Calculated properties

| crystal | symmetry | method | remark | energy of mixing from Po and Se in the Pm-3m structure [meV/atom] |
|---|---|---|---|---|
| tetragonal PoSe | P4/mmm, #123 | MS-B86bl | doubtful: the cell and its end members may not have kept one structure | -52.88 |